DFT results

Crystal  Symmetry  System  Method  Remark  Result
PdAg2Br6  P-31m  -  GGA-PBEsol  without LO-TO splitting  highest optical phonon frequency at Γ 211 1/cm
ordered Mg0.2Zn0.8Te  I-4m2  -  HSE  without LO-TO splitting  highest optical phonon frequency at Γ 296 1/cm
MoCuAl4  I4/mmm  -  HSE  -  calculated band gap Eg 0.00 eV
Lu2Mn3NiSn4  C222  -  MACE-MPA-0 (machine-learned potential)  -  volume per atom 20.1 Å3/atom
Si3Sn  Pm-3m  -  DFT-LDA  doubtful  DOS within ~0.2 eV of EF 0.385 states/eV per atom
HfTa3CN3  Pm-3m  on the lattice of HfZr3CN3  HSE  -  calculated band gap Eg 0.00 eV
TiVRhPt  Pmmm  -  DFT-LDA  -  calculated band gap Eg 0.00 eV
Bi6WO12  R-3  -  SevenNet-0 (machine-learned potential)  -  lowest ω_opt(Γ) (< 0 if imaginary) 60.86 1/cm
CeCoSiGe2  I4mm  -  r²SCAN  -  volume per atom 17.2 Å3/atom
WPt2Ni  I4/mmm  -  r²SCAN  -  calculated band gap Eg 0.00 eV
SrFeN  P4/nmm  -  HSE12s  -  volume per atom 18.9 Å3/atom
W4VN5  P-6m2  -  GGA-PBEsol  without LO-TO splitting  highest optical phonon frequency at Γ 595 1/cm
Zr4Pt2CN  P-3m1  -  GGA-PBEsol  without LO-TO splitting  highest optical phonon frequency at Γ 520 1/cm
r-BN  R3m  +1% biaxial strain in the (0001) plane  r²SCAN+rVV10  -  total energy per atom referenced to zero strain 5.851 meV per atom; average of the two in-plane principal stresses (tension taken as positive) 10.87 GPa
MgCdCu4O6  Pmm2  -  GGA-PBEsol  -  transverse sound velocity vt of the polycrystalline aggregate 2.522 km s⁻¹; Debye temperature derived from elastic moduli 380.5 K
CH2ClF  P21  -  HSE06+D3  -  calculated direct band gap 8.008 eV